DFT results

Interstitial N complexed with interstitial O in Si (charge -1, Cs symmetry, local vibrational mode: the highest of 5, an asymmetric Si-O-Si stretch) was studied in RPBE at r²SCAN's lattice, where its harmonic frequency calculated in the 64-atom host supercell with one k-point equals 972 cm-1.